Computed values

Compound	Symmetry	System	Theory	Remark	Result
SiO2	No. 152	α-quartz structure, uniaxial strain perpendicular to the (0001) plane, in-plane lattice parameters fixed	r2SCAN	-	effective elastic modulus of the slowest sound wave at tensile strain ε = 39% 46.9 GPa
Al	No. 225	shear plane (110), shear direction [001], remaining stresses zero	r2SCAN	-	minimum eigenvalue of the acoustic tensor at 17.5% shear strain 13.8 GPa
WSi2	No. 139	C11b, (110) biaxial tension, in-plane ε1 = ε2, out-of-plane σ3 = 0	r2SCAN	past the first instability in r2SCAN	stiffness of the softest long-wavelength acoustic mode at 10% biaxial strain 78.3 GPa; stiffness of the softest long-wavelength acoustic mode at 12% biaxial strain -3.6 GPa
Rh	Fm-3m	under a constant hydrostatic tension of 2 GPa, in tension along [111], other stresses relaxed, stress and strain counted from the hydrostatic state	r2SCAN	run without spin, though a magnetic state lies lower at the highest stress	effective elastic modulus of the slowest sound wave at tensile strain ε = 5% 91.3 GPa; effective elastic modulus of the slowest sound wave at tensile strain ε = 7.5% 70.3 GPa